Calculated properties

Calculations on Hf2CoN in Cmcm (uniaxially strained by -0.8% along [010]) with DFT (r2SCAN) (remark: without LO-TO splitting) yield a maximum zone-center phonon frequency (no LO-TO splitting) of 493 1/cm.

Calculations on Ba2ZnO2ClBr in I4mm with DFT (PBEsol) yield a formation enthalpy of -2.3 eV atom⁻¹.

Calculations on ZrCr2Mn in F-43m with BEEF-vdW yield a K0 of 188 GPa.

With PBEsol+D3(BJ), we obtain for SrSnAs in P2_1/m a density of electronic states g(E) within roughly 0.4 eV on either side of the Fermi level of 0.427 states/eV per atom.

Calculations on Y2CN2O2 in P-3m1 (strained +2.25% in shear between [11-20] and [1-100]) with DFT (r2SCAN) yield an average distance from each atom to its closest neighbor of 1.793 Å, a minimum first-shell distance around Y of 2.218 Å and a longest Y bond length in the first coordination shell of 2.593 Å.

Calculations on YScAlN3 in P3m1 (uniaxially strained by -1.6% along [1-100]) with DFT (PBEsol) yield an E_strain of 2.826 meV per atom and an axial stress under uniaxial loading (tensile positive) of -4.980 GPa.

Calculations on TiZrSn2Bi2 in P4mm with PET-MAD-S 1.6 (machine-learned potential) yield an elastic constant C44 of 38.67 GPa, a Poisson's ratio νH in the Hill approximation of 0.272, an aggregate compressional wave velocity VP of 3.950 km/s, an aggregate shear-wave velocity VS of 2.211 km/s and a Debye temperature from elastic constants of 254.1 K.

Calculations on FeO2 in P4_2nm (uniaxially strained by +0.8% along [100]) with DFT (PBEsol) yield a highest Γ-point phonon frequency of the simulation cell of 759.1 1/cm, a largest on-site spin moment of 1.376 μB, an E_strain of 0.155 meV per atom and an axial stress under uniaxial loading (tensile positive) of 0.727 GPa.